Computed values

TaWS4 (P-6m2) by DFT-LDA -> N(E) within ~0.4 eV of E$_{F}$ 0.332 states/eV per atom
Ti2MoWSi8 (C222) by r²SCAN -> N(E) within ~0.4 eV of E$_{F}$ 0.324 states/eV per atom
TaNbRu$_{6}$ (P4/mmm, #123) by r²SCAN -> N(E) within ~0.4 eV of E$_{F}$ 1.074 states/eV per atom
TaNbC$_{2}$ (R-3m, #166), Nb$_\text{Ta}^{0}$, 28-atom supercell by DFT-LDA -> N(E) within ~0.4 eV of E$_{F}$ 0.334 states/eV per atom
copper(I) phosphide (P-3c1, #165), Cu$_\text{P}^{0}$, 24-atom supercell by RPBE -> N(E) within ~0.4 eV of E$_{F}$ 0.247 states/eV per atom
BaFeO3 (Pm-3m) by GGA-PBE -> N(E) within ~0.4 eV of E$_{F}$ 0.227 states/eV per atom, spin polarization P close to the Fermi level -19.95 %, largest local spin magnetic moment μ$_{spin}$ 2.845 μB
TiTa$_{2}$Nb$_{2}$N$_{5}$ (I4/mmm, #139), V$_\text{N}^{0}$ (next to 2 Ta and 4 Ti), 50-atom supercell by r²SCAN -> N(E) within ~0.4 eV of E$_{F}$ 0.407 states/eV per atom
V3CN2 (P-3m1) by GGA-PBE -> N(E) within ~0.4 eV of E$_{F}$ 0.737 states/eV per atom
TiAu$_{2}$ (I4/mmm, #139), vanadium substituting for Ti, substitution level 1/9 by r²SCAN -> N(E) within ~0.4 eV of E$_{F}$ 0.518 states/eV per atom, spin polarization P close to the Fermi level 42.06 %, total spin magnetic moment of the cell 5.612 μB, largest local spin magnetic moment μ$_{spin}$ 2.143 μB
Ru$_{2}$Cl$_{3}$Br$_{3}$ (Amm2, #38) by rVV10 (remark: doubtful) -> N(E) within ~0.4 eV of E$_{F}$ 0.605 states/eV per atom
hcp aluminum(10-10) slab (P6$_{3}$/mmc, #194), 4.9 Å slab by GGA-PBEsol -> N(E) within ~0.4 eV of E$_{F}$ 0.483 states/eV per atom
TaNbVN$_{3}$ (P3, #143), neutral antisite vanadium on the Ta sublattice, 36-atom supercell by GGA-PBE -> N(E) within ~0.4 eV of E$_{F}$ 0.226 states/eV per atom